First-principles data

We ran transition-state theory on HSE06-D3(BJ)//r2SCAN+rVV10 on the reaction N-SiH2I* + N → N-SiHI* + NH (hydrogen abstraction by a radical; following N-H* + SiH2I2 → N-SiH2I* + HI; the grafted Si is bonded to one NH of the surface) on β-Si3N4(0001) (NH2: 6.0/nm², NH: 6.0/nm²) (1.50 nm² supercell) (remark: not checked against measurements) and found that its log10 of the rate of crossing the barrier in s⁻¹ (from the gas at 1 Torr, per free site, 100 °C) is 1.1, its log10 of the rate of crossing the barrier in s⁻¹ (from the gas at 1 Torr, per free site, 200 °C) is 1.9, its log10 of the rate of crossing the barrier in s⁻¹ (from the gas at 1 Torr, per free site, 300 °C) is 2.4 and its log10 of the rate of crossing the barrier in s⁻¹ (from the gas at 1 Torr, per free site, 400 °C) is 2.8.

We ran r2SCAN+rVV10//rev-vdW-DF2 on Sc(cyclo[CCHCHCHCH]) adsorbed on Al/Sc-terminated Al3Sc(111) (remark: the same calculation in rev-vdW-DF2 missed its lab check) and found that its formation energy (against Sc(s), CH4(g) and H2(g)) is 4.71 eV.

We ran r2SCAN on r2SCAN+rVV10 geometries on an unsupported 8-cation-layer HfO2 (100) slab cleaved from the tetragonal P42/nmc phase (indexing cell: 3.6 × 3.6 × 5.2 Å, surface substitution: O → 2 F, count on each face: 1 per 37 Å² cell) (remark: not checked against measurements; it may have no barrier to the lower form; only metastable) and found that its surface energy (mean of both faces, relative to the crystal and free HF and H2O at 0 K) is 0.4 J/m², its energy relative to the bulk monoclinic (P21/c) phase and free HF and H2O at 0 K is 253.4 meV per cation and its magnitude of the difference between its faces' vacuum levels is 0.64 eV.

We ran r2SCAN+rVV10 on the reaction Hf(NMe2)4 → Hf(NMe2)3* + NMe2* (Hf(NMe2)4 = tetrakis(dimethylamido)hafnium) at a full inhibitor layer of diethyl sulfide (bound by Et2S → C2H5S* + C2H5*; 2.5 per nm²), less one molecule per cell, on Ru (0001), bare (1.57 nm² supercell) (remark: the inhibitors move aside, over an unknown barrier) and found that its Bader charge of the reacting Hf atom at the transition state is 2.24 e and its Bader charge of the reacting N atom at the transition state is -1.08 e.

When Ti in place of one W atom in the top plane of the W(110) surface is calculated with RPBE on rescaled rev-vdW-DF2 geometries (remark: the same calculation in rev-vdW-DF2 missed its lab check on pure metals), the substitution energy (Ti taken from solid Ti, W returned to solid W) is -0.93 eV and the segregation energy (from the like site 4.4 Å deep, negative if this site is favored) is -0.14 eV.

We ran r2SCAN+rVV10 on wurtzite AlN co-doped with Mg (16.7% of cation sites) and Hf (16.7% of cation sites) (fully relaxed Al32Mg8Hf8N48 supercell, one special quasi-random structure) and found that its mean Bader charge of Al is 2.49 e, its mean Bader charge of Mg is 1.69 e, its mean Bader charge of Hf is 2.32 e and its mean Bader charge of N is -2.33 e.

When CaNiIn4 in Cmcm (r2SCAN structure, axes a < c < b) is calculated with r2SCAN + spin-orbit coupling, the mean Fermi velocity is 8.41 ×10⁵ m/s.

We ran DD-RSH-CAM on a Mg substitutional on Ga in gallium monophosphide (remark: this method missed its lab check) and found that its highest stable charge is 0.00 e and its lowest stable charge is -1 e.